Calculated properties

Compound; Case; Theory; Remark; Isotropic ⁶⁹Ga hyperfine coupling a [MHz]; Axial ⁶⁹Ga hyperfine coupling b (A∥ = a + 2b) [MHz]
wurtzite GaN; pair made of Ga-site Sc and a vacancy on the N sublattice (Sc_Ga–V_N), charge -1, spin 1, about Cs symmetry, nucleus: Ga with 3 N at 1.99 to 2.00 Å, 2.87 Å from the atom with the most spin; DFT-HSE06; "the ground state is unsure; the isotropic part lacks core polarization"; 711; 25.0